| Crystal | System | Method | Remark | Cl–Ti(surf) bond length [angstrom] | Perpendicular height above the outermost heavy atom of the adsorbate-free substrate [angstrom] |
|---|---|---|---|---|---|
| pristine (001) facet of C54-type TiSi2 | Cl atom (bonded to Ti of the surface) of reacted SiMeCl3 (split into CH3Cl2Si (on Si and Ti) and Cl (on Ti)), coverage = 0.64/nm2 | r2SCAN+rVV10 | the thin slab distorts; the surface is metastable, as it has a lower form; other products may be lower | 2.30 | 2.4 |